Simulation summary

r2SCAN predicts that tetragonal GdIrSi₃ [I4mm] has a modulus of rigidity of 68 GPa and a Young's modulus E of 175 GPa.

r2SCAN gives ScHf5N3 [C2/m] a modulus of rigidity of 95 GPa and a Young's modulus E of 244 GPa.